Formula  Space group  System  Theory  Remark  Result
β-Si3N4  -  Sn at the Si position, neutral  r2SCAN meta-GGA  -  on-site force constant of Sn along the softest direction 27.4 eV/Å²; Sn self-force constant in the principal direction of intermediate stiffness 32.1 eV/Å²; largest eigenvalue of the on-site force-constant matrix of Sn 37.3 eV/Å²
4H-SiC  -  Sn at the C position, 4H polytype, hexagonal (h) C site, neutral  DFT (PBEsol)  from a small supercell, whose images affect the defect strongly  on-site force constant of Sn along the softest direction 24.8 eV/Å²; Sn self-force constant in the principal direction of intermediate stiffness 25.7 eV/Å²; largest eigenvalue of the on-site force-constant matrix of Sn 25.7 eV/Å²
Ge-I  -  substitutional Sn impurity, neutral  r2SCAN meta-GGA  -  on-site IFC of Sn (isotropic) 11.7 eV/Å²
ZnInGaO4  R3m  Sn on Ga's site, ordered model, charge +1  r2SCAN meta-GGA  -  on-site force constant of Sn along the softest direction 30.1 eV/Å²; Sn self-force constant in the principal direction of intermediate stiffness 30.1 eV/Å²; largest eigenvalue of the on-site force-constant matrix of Sn 31.3 eV/Å²
bixbyite In2O3  Ia-3  Sn on In's site, S6-symmetric In site, charge +1  DFT (PBEsol)  -  on-site force constant of Sn along the softest direction 16.2 eV/Å²; Sn self-force constant in the principal direction of intermediate stiffness 25.1 eV/Å²; largest eigenvalue of the on-site force-constant matrix of Sn 25.1 eV/Å²
zinc-blende AlAs  F-43m  Sn on Al's site, charge +1  r2SCAN meta-GGA  -  on-site IFC of Sn (isotropic) 11.3 eV/Å²
monoclinic Ga2O3  -  Sn at the Ga position, octahedral Ga site, charge +1  r2SCAN meta-GGA  -  on-site force constant of Sn along the softest direction 23.1 eV/Å²; Sn self-force constant in the principal direction of intermediate stiffness 30.3 eV/Å²; largest eigenvalue of the on-site force-constant matrix of Sn 33.6 eV/Å²
wurtzite AlN  -  Sn at the Al position, charge -1  HSE06 hybrid DFT  -  on-site force constant of Sn along the softest direction 15.5 eV/Å²; Sn self-force constant in the principal direction of intermediate stiffness 15.5 eV/Å²; largest eigenvalue of the on-site force-constant matrix of Sn 15.8 eV/Å²
wurtzite ZnO  P6_3mc, No. 186  Sn at the Zn position, charge +2  r2SCAN meta-GGA  -  on-site force constant of Sn along the softest direction 24.8 eV/Å²; Sn self-force constant in the principal direction of intermediate stiffness 28.9 eV/Å²; largest eigenvalue of the on-site force-constant matrix of Sn 28.9 eV/Å²
ZB GaAs  -  Sn at the As position, charge -1  DFT (PBEsol)  -  on-site IFC of Sn (isotropic) 11.6 eV/Å²